First-principles data

| Crystal | Symmetry | Case | Theory | Work function [eV] |
|---|---|---|---|---|
| BaCuSbF | P4/nmm | (100) surface, 4.5 Å film | PBE | 3.81 |
| Li2AgAl | F-43m | (110) surface, 4.4 Å film | PBE | 3.33 |